We ran r2SCAN+U on CaFe2O12Se4 (space group P1, triclinic) and found that its mean Bader charge on calcium atoms is 1.69 e, its mean Bader charge on iron atoms is 1.99 e, its mean Bader charge on selenium atoms is 2.08 e and its mean Bader charge on oxygen atoms is -1.17 e.
We ran r2SCAN+U on Br4Cs2I2Np (space group I4/mmm, tetragonal) and found that its mean Bader charge on cesium atoms is 0.87 e, its mean Bader charge on neptunium atoms is 2.08 e, its mean Bader charge on iodine atoms is -0.60 e and its mean Bader charge on bromine atoms is -0.66 e.